First-principles data

Formula	Symmetry	Case	Functional	Remark	Result
CH3CC on Mo(110)	-	-	rev-vdW-DF2	this method missed its lab check	E_f (vs. CH4(g), H2(g)) 1.47 eV
fluorinated (-111) facet of m-HfO2 (θ_F = 18.3 nm⁻²)	-	O atom (bonded to H and C; donating an H bond to F) of intact adsorbed acetylacetone (enol), coverage 0.76 per nm²	r2SCAN ΔSCF on r2SCAN+rVV10 geometries	its lab check passed, but had no case like this; the surface is metastable, as it has a lower form; a bond of the surface opens	O 1s BE (vs. E_vac of the adsorbate-free surface, one-point calibration to experiment) 540.91 eV; O 1s BE shift from the substrate signal 3.08 eV; O 1s BE shift from the substrate line (initial-state part only) 1.78 eV; relaxation contribution to the O 1s chemical shift with respect to the substrate peak 1.30 eV
wurtzite AlN	P63mc	Ge on Al's site, charge -1	DFT (r2SCAN)	-	on-site force constant of Ge along the softest direction 11.9 eV/Å²; on-site IFC of Ge (intermediate axis) 11.9 eV/Å²; Ge self-force constant along the stiffest principal axis 16.6 eV/Å²
reduced-density amorphous InGaZnO4 (ρ = 5.53 g cm⁻³)	-	H atom (neighbours Zn at 1.68 Å (which has 2 O), Ga at 1.73 Å (3 O); nearest O at 2.58 and 2.59 Å) at an O vacancy holding two H (charge +1; as two H on metals; the missing O was bonded to 1 Ga and 2 Zn; nearest metals Zn at 1.8 Å, Ga at 2.2 Å, Zn at 2.5 Å, Zn at 3.3 Å and Ga at 3.7 Å)	LAK on r2SCAN geometries	a learned potential made the glass; the structure isn't a minimum in HSE06; this form is never the stable one in HSE06	¹H isotropic hyperfine coupling constant 254 MHz; smallest-magnitude eigenvalue of the ¹H hyperfine matrix 251 MHz; ¹H hyperfine coupling tensor principal component (intermediate in magnitude) 253 MHz; principal ¹H hyperfine coupling constant of greatest magnitude 257 MHz
sodium–sulfur neutral-atom pair in isolation	-	lowest electronic state found, relative to the separate atoms	scalar-relativistic PBE0	not checked against measurements	potential energy of interaction with the atoms 0.9 Å apart 62.84 eV; potential energy of interaction with the atoms 1 Å apart 41.46 eV; potential energy of interaction with the atoms 1.1 Å apart 28.30 eV; potential energy of interaction with the atoms 1.2 Å apart 19.74 eV; potential energy of interaction with the atoms 1.3 Å apart 13.79 eV; potential energy of interaction with the atoms 1.4 Å apart 9.370 eV
amorphous Al2O3 with 7.2 OH per nm²	-	reaction O-H* + SiHCl3 → O-SiHCl2* + HCl, 1.11 nm² cell, gas at 10 Pa	transition-state theory on optB88-vdW//r2SCAN+rVV10	r2SCAN+rVV10 missed its lab check on sticking probabilities; one patch of a glass that a learned potential made; other bonds change too; the slab has a lower form	log10(k_rev/s⁻¹) at 250 °C 5.1; log10 of the reactive sticking probability at 250 °C 0.0
a-In–Ga–Zn–O with cation ratio In:Ga:Zn = 2:2:1	-	28 In atoms, defect-free, quenched sample 1	DFT (r2SCAN)	not checked against measurements; a learned potential made the glass	average initial-state In 1s binding energy shift of the 12 atoms coordinated by 5 O, relative to the average over all In atoms -0.01 eV; average initial-state In 1s binding energy shift of the 15 atoms coordinated by 6 O, relative to the average over all In atoms -0.01 eV
reaction AlH2(acac)* → AlH(acac)* + H* on Ni(111)	-	acac: acetylacetonate	harmonic transition-state theory on r2SCAN+rVV10//rev-vdW-DF2	the same calculation in rev-vdW-DF2 missed its lab check on barriers; a bond is so stretched that an adsorbate may be little more than its pieces; a pose with a barely broken bond is lower	log10 of the forward rate constant in s⁻¹ at 200 °C 12.9; log10 of the forward rate constant in s⁻¹ at 300 °C 12.9; log10 of the forward rate constant in s⁻¹ at 400 °C 12.9
zinc-blende SiGe	F-43m	P on Ge's site next to Sb on Si's site, an ordered alloy, in its lowest form at each charge	DFT (r2SCAN)	not checked against measurements	lowest principal elastic dipole moment at charge +1 and EF = Ev (positive sign: defect expands the lattice) 2.8 eV; intermediate principal value of the force dipole tensor (elastic dipole, positive for dilation of the crystal) in the +1 charge state, EF at the valence band top 2.8 eV; maximum eigenvalue of the elastic dipole tensor Pij for q = +1 and EF = E_VBM (positive = expansive) 11.2 eV
Ga2O3 (amorphous)	-	O atom (bonded to 3 Ga; 3.67 Å from the defect) at an O vacancy (charge +2; the missing O was bonded to 3 Ga; nearest metals Ga at 1.9 Å, Ga at 2.0 Å, Ga at 2.1 Å, Ga at 2.7 Å and Ga at 2.9 Å)	LAK on r2SCAN geometries	such values missed their lab check; a learned potential made the glass	¹⁷O quadrupolar coupling constant C_Q 5.16 MHz
Sc/Nb co-substituted ZrO2 (monoclinic, P21/c) with cation fractions of 6.25% and 6.25%, respectively	-	stress-free, one quasi-random Zr28Sc2Nb2O64 cell	DFT (LDA)	not checked against measurements	orientationally averaged ε∞ 5.40
gaseous Fe(C2H4)(CO)3	-	name: tricarbonyl(ethylene)iron	ωB97M-V without VV10//ωB97X-D3(BJ)	a ground state's spin is unsure	permanent electric dipole moment 2.57 D